DFT results

TaMoN (space group P4/nmm, no. 129) by Ziman's formula (on r2SCAN's electron-phonon coupling, with PBEsol's spin-orbit correction) => phonon-limited TCR at 300 K 0.387 % per K
Ca2Pt7HgP3 (space group I-4m2, no. 119) by Ziman's formula (on r2SCAN's electron-phonon coupling, with PBEsol's spin-orbit correction) => phonon-limited TCR at 300 K 0.362 % per K
Zr5GeSb3 (space group P6_3/mcm, no. 193) by Ziman's formula (on r2SCAN's electron-phonon coupling, with PBEsol's spin-orbit correction) => phonon-limited TCR at 300 K 0.361 % per K
CaY3Pt2 (space group Pmc2_1, no. 26) by Ziman's formula (on r2SCAN's electron-phonon coupling, with PBEsol's spin-orbit correction) => phonon-limited TCR at 300 K 0.344 % per K
ThPtAl6 (space group P4/mmm) by Ziman's formula (on r2SCAN's electron-phonon coupling, with PBEsol's spin-orbit correction) => phonon-limited TCR at 300 K 0.368 % per K
ThAuAl2 (space group Cmcm) by Ziman's formula (on r2SCAN's electron-phonon coupling, with PBEsol's spin-orbit correction) => phonon-limited TCR at 300 K 0.360 % per K
TaRhGa (space group P6_3/mmc, no. 194), spin-orbit: if heavy by Ziman's formula (on r2SCAN's electron-phonon coupling, with PBEsol's spin-orbit correction) => phonon-limited TCR at 300 K 0.354 % per K
CsTi3Bi5 (space group P6/mmm, no. 191) by Ziman's formula (on r2SCAN's electron-phonon coupling, with PBEsol's spin-orbit correction) => phonon-limited TCR at 300 K 0.355 % per K